Calculated properties

With B3LYP-D4/C-PCM, we obtain for the second intermediate in the aqueous cleavage of the W-O bond of WO2(OH)-OWO2OH (a cluster model of WO3) by Cl⁻ (3 further explicit waters, etchant at 1 mol/L, a path on which the metal first binds the new group; at this point: with the bond whole and a new group other than water on the metal) a d(W–O) for the bond to the leaving group of 2.356 Å, a new W–Cl bond length of 2.441 Å and an angle between the newly formed bond and the leaving-group bond of 79 °.
With ωB97X-D3(BJ), we obtain for gaseous WO2Br (name: bromodioxotungsten) a W–O interatomic distance (central atom to ligand) of 1.696 Å, a distance between W and Br of 2.409 Å, a bromine–tungsten–oxygen angle of 120 ° and a θ_O-W-O of 111 °.